Simulation summary

compound	space group	method	remark	enthalpy of formation [eV per atom]
orthorhombic InBN2	Pmm2	LDA	doubtful: it includes the strain energy of another functional's geometry	-0.21
ScAlN2	I41/amd	PBE	-	-1.43